{"compound": "low-density amorphous InGaZnO4 (5.24 g/cm³)", "system": "O atom (neighbours Zn at 1.88 Å (which has 4 O), Zn at 1.93 Å (4 O), In at 2.01 Å (5 O); 2.99 Å from the defect) at an O vacancy holding one H (charge +1; as H on metal; the missing O was bonded to 2 In and 2 Zn; nearest metals In at 2.2 Å, Zn at 2.3 Å, Zn at 3.2 Å, In at 3.3 Å and Ga at 3.5 Å)", "method": "HSE06 ΔSCF on r²SCAN geometries", "remark": "not checked against measurements; a learned potential made the glass; includes a lasting rearrangement of the glass; without the cell's charged background, about 0.2 eV higher per unit of positive charge", "ΔE_B(O 1s) with respect to the pristine-film O average [eV]": -0.66}